DFT results

Formula & System & Theory & Result \\
\hline
the intermediate in the aqueous cleavage of the B-O bond of B(OH)2-OSi(OH)3 (a cluster model of borosilicate glass) by F⁻ & 4 further explicit waters, etchant at 1 mol/L, associative path; at this point: adduct & B3LYP-D4/C-PCM & B-O distance (bond to the leaving group) 1.453 Å; B-F distance (new bond) 1.439 Å; angle between the new bond and the bond to the leaving group 108 degrees \\
second intermediate in the aqueous cleavage of the B-O bond of B(OH)2-OSi(OH)3 (a cluster model of borosilicate glass) by HF & 6 further explicit waters, etchant at 1 mol/L, associative path; at this point: adduct & B3LYP-D4/C-PCM & B-O distance (bond to the leaving group) 1.594 Å; B-F distance (new bond) 1.419 Å; angle between the new bond and the bond to the leaving group 103 degrees \\
the second transition state in the aqueous cleavage of the B-O bond of B(OH)2-OSi(OH)3 (a cluster model of borosilicate glass) by water & 2 further explicit waters, in pure water, associative path; at this point: 3 H transfers & B3LYP-D4/C-PCM & B-O distance (bond to the leaving group) 1.593 Å; magnitude of the imaginary frequency 615 cm-1 \\
third intermediate in the aqueous cleavage of the B-O bond of B(OH)2-OSi(OH)3 (a cluster model of borosilicate glass) by water & 6 further explicit waters, in pure water, associative path; at this point: adduct & B3LYP-D4/C-PCM & B-O distance (bond to the leaving group) 1.675 Å \\